* K2HgTe2 in Ibam, Sb substituting for Te, 1 in 12: r2SCAN meta-GGA net spin moment of the cell 1 μB, largest spin moment on one atom 0.404 μB
* Au2 Cu1(10-10) in P-62m, No. 189, 19.5 Å film: r²SCAN+D3(BJ) density of states within about 0.2 eV of the Fermi level 0.283 states/eV per atom
* V5Mo4Rh in P4/mmm: HSE12s density of states within about 0.2 eV of the Fermi level 0.524 states/eV per atom
* La5 Sn6 Zn6 Zr1 in P31m, No. 157, close pair: HSE06 hybrid DFT density of states within about 0.4 eV of the Fermi level 0.289 states/eV per atom
* Fe6Co in R-3m, (0001) surface, 11.3 Å film: DFT (PBEsol) computed band gap 0.00 eV
* Cs3 H1 O8 Se2 in C2/m, No. 12, potassium incorporated on the cesium sublattice (9-fold site), 1 in 6: PET-OMAD-S+D3(BJ) (machine-learned potential) substitution energy 0.29 eV
* Al4 Fe3 Mn2 in P-3m1, No. 164: PET-OMat-S (machine-learned potential) (remark: without LO-TO splitting) highest zone-center phonon frequency 364 cm⁻¹
* Al1 Pt1 Zr1 in P-62c, No. 190, iridium incorporated on the platinum sublattice (next to 6 Al and 3 Zr), 1 in 12: rev-vdW-DF2 density of states within about 0.4 eV of the Fermi level 0.508 states/eV per atom